DFT results

formula & functional & theoretical density [g/cm³] & energy relative to competing phases [meV/atom] & cohesive energy per atom [eV/atom] & electronic DOS g(E_F) [per eV per atom] & lab value \\
\hline
EuGe2-type BaSi2 & r²SCAN+rVV10 & 4.25 & 12 & 4.41 & 0.28 & density 4.26 g/cm³ (high-pressure form, EuGe2 type) \\